Simulation summary

According to SCAN0, a Mg-on-Bi substitution in monoclinic CaBi2O4 (space group C2/m, no. 12) (1-in-8 replacement) has a calculated ε(lowest unoccupied) − ε(highest occupied) of 0.000 eV, a total magnetic moment per cell of 1 μB and a largest on-site spin moment of 0.218 μB.
According to DFT-HSE06, rhombohedral CaGe2As2 (space group R-3m, no. 166) (remark: doubtful: it includes the strain energy of another functional's geometry) has an E_f of -0.4 eV atom⁻¹.
At the DFT-HSE06 level, a N-on-O substitution (site 1 of 2) in rhombohedral MgMn2SnO6 (space group R3, no. 146) (1-in-24 replacement) shows a calculated ε(lowest unoccupied) − ε(highest occupied) of 0.600 eV, a total magnetic moment per cell of 31 μB and a largest on-site spin moment of 4.439 μB.
According to DFT-PBEsol, the (10-11) surface of V2WMo2 (space group R-3m) (7.2 Å film) has a work function Φ of 3.8 eV.
At the DFT-r2SCAN level, the (010) surface of MgCdTe2 (space group Cm) (11.4 Å film) shows a specific surface energy of 0.3 J/m².
At the DFT-PBEsol level, rhombohedral Sc4Pd2AuGa(10-10) surface (space group R-3m, no. 166) (5.4-Å-thick slab) shows a work function Φ of 3.5 eV.
According to DFT-HSE06, a Bi-on-Si substitution in cubic Ca3SiO (space group Pm-3m, no. 221) (1-in-7 replacement) (remark: doubtful: it includes the strain energy of another functional's geometry) has a substitution energy of -0.6 eV.
According to DFT-r2SCAN, tetragonal HfWAg (space group P4/nmm, no. 129) has an atomic volume of 18 A^3/atom.